First-principles data

r²SCAN+rVV10 predicts that the reaction HfCp(NMe2)3 → C11H22HfN3* + H* (by C-H scission; HfCp(NMe2)3 = (cyclopentadienyl)tris(dimethylamido)hafnium) on clean (111) surface of platinum (1.07 nm² periodic slab model) (remark: not checked against measurements; its electronic state is in doubt) has a reaction energy (from the separated reactants to the adsorbed products, with the surface annealed) of -3.73 eV.

ωB97M-V//r²SCAN+rVV10 gives the reaction O-H* + MoO2Cl2 → O-MoOCl2(OH)* on rutile SnO<sub>2</sub>(110) bearing 4.7 on-top (terminal) OH and 4.7 bridging OH per square nanometre (1.29 nm² periodic slab model) (remark: not checked against measurements; other bonds change too; sensitive to the slab's thickness; the product is barely a minimum) a reaction energy (from the separated reactants to the adsorbed products) of -0.74 eV.

r²SCAN+rVV10 gives the reaction NiCp2 → NiC10H10* (in which the surface's Si-Si bond parts; NiCp2 = bis(cyclopentadienyl)nickel) on Si(100)-(2×1) with two H per dimer, one on each dimer atom (1.18 nm² periodic slab model) (remark: not checked against measurements) a reaction energy (from the separated reactants to the adsorbed products) of -0.82 eV.

optB88-vdW//r²SCAN+rVV10 gives the reaction N-H* + Ru(EtCp)2 → N-Ru(EtCp)* + EtCpH (Ru(EtCp)2 = bis(ethylcyclopentadienyl)ruthenium) on amorphous Si<sub>3</sub>N<sub>4</sub> functionalized with fluorine at 4.3 atoms/nm² and NH at 4.3 groups/nm² (1.16 nm² periodic slab model) (remark: not checked against measurements; its edge-sharing tetrahedra may be unusually reactive; one patch of a glass that a learned potential made; the slab has a lower form) a reaction energy (from the separated reactants to the adsorbed products) of 0.31 eV, a reaction energy (from the separated reactants to the separated products) of 2.11 eV and a desorption energy of the gaseous product of 1.80 eV.